Computed values

| formula | symmetry | system | theory | remark | result |
|---|---|---|---|---|---|
| monoclinic HfO2 | P21/c | F on O's site next to Lu on Hf's site, charge -1, spin 1/2, on the O site with 3 Hf at a mean 2.08 Å, about C1 symmetry | r²SCAN on HSE06 geometries | - | net spin on all the F atoms 0.01 electrons; net spin on all the Hf atoms 0.64 electrons; net spin on all the Lu atoms 0.00 electrons; net spin on all the O atoms 0.35 electrons |
| zircon-type HfO$_4$Si | - | complex of nitrogen on the oxygen site and fluorine on the oxygen site, spin-1/2 center with charge -1, near-Cs symmetry | PBEsol on HSE06 geometries | this charge is never the stable one | net spin on all the F atoms 0.00 electrons; net spin on all the Hf atoms 0.08 electrons; net spin on all the N atoms 0.07 electrons; net spin on all the O atoms 0.35 electrons; net spin on all the Si atoms 0.50 electrons |